Computed values

| formula | method | E_form(RPA) of the compound, normalized to one Sb atom [eV] |
|---|---|---|
| rock-salt SbSc | derived from the RPA on formation and cohesion (on PBEsol's orbitals) | -2.11 |